Computed values

ScAgSrSe2S in Cmcm; r²SCAN; r.m.s. amplitude of vibration of sulfur parallel to the a axis at 298 K 0.092 Å; RMS atomic displacement (S, b axis, 298 K) 0.105 Å; root-mean-square displacement of sulfur along the c axis at 298 K 0.116 Å
AgCu7 in Fm-3m; r²SCAN; mean linear expansion coefficient α at 100 K 11.1 ×10⁻⁶ K⁻¹; mean linear expansion coefficient α at 200 K 15.1 ×10⁻⁶ K⁻¹; mean linear expansion coefficient α at room temperature 16.1 ×10⁻⁶ K⁻¹; mean linear expansion coefficient α at 400 K 16.5 ×10⁻⁶ K⁻¹; mean linear expansion coefficient α at 500 K 16.6 ×10⁻⁶ K⁻¹; mean linear expansion coefficient α at 700 K 16.8 ×10⁻⁶ K⁻¹
Ba2Sb2O2Se3 in C2/m; r2SCAN+rVV10; formation energy per atom -1.71 eV per atom
bismuth oxyselenide in I4/mmm, holes; HSE06 with spin–orbit coupling; maximum S²σ/τ at room temperature 24 ×10¹⁰ W/(m K² s); maximum S²σ/τ at 600 K 78 ×10¹⁰ W/(m K² s); maximum S²σ/τ at 900 K 120 ×10¹⁰ W/(m K² s)
Zr3O3N2 in Cm; r²SCAN; mean Zr on-site force constant 339 N/m; mean O on-site force constant 192 N/m; mean N on-site force constant 259 N/m
CdCu2GeTe2Se2 in C2; r2SCAN+rVV10 (remark: may be too low, without LO-TO splitting); ω_max 259 cm⁻¹
Ga2Pd2Ca3 in Pbcm; PBEsol; ħω_p,a 1.5 eV; Drude plasma frequency along b 3.0 eV; ħω_p,c 2.0 eV
C4H3AgN2O in P2_1/c; r2SCAN+rVV10; ω_max 3221 cm⁻¹; DOS-weighted average phonon frequency ωav 961 cm⁻¹; Debye temperature from the mean lattice vibrational frequency 1843 K; largest phonon band gap 1498 cm⁻¹; ZPE 178.7 meV per atom; cV(298 K) 0.591 kJ/(kg K)